Simulation summary

PBE+D3(BJ) run on WMoO₄ [Cm, #8], sheet, 2 layers finished: electron affinity = 5.41 eV
revPBE run on cubic Ag₂O, (111) slab, 8.2 Å film finished: electron affinity = 4.46 eV
DFT (LDA) run on MoSSe [P6₃mc, #186], sheet, 2 layers (remark: doubtful) finished: electron affinity = 3.69 eV
r2SCAN+D3(BJ) run on AgNO₂ [Imm2, #44], sheet, 3 layers finished: electron affinity = 5.37 eV
DFT-HSE06 run on monoclinic LaBO₃, (010) slab, 7.7 Å film finished: electron affinity = 2.01 eV
DFT-PBEsol run on MgSnN₂ [R3m, #160], (112̄0) slab, 3.4 Å film finished: electron affinity = 4.21 eV
DFT-r2SCAN run on LiC [Immm, #71], (010) slab, 12.0 Å film finished: electron affinity = 3.39 eV
DFT-PBE run on In₂SeS, sheet (remark: doubtful) finished: electron affinity = 4.70 eV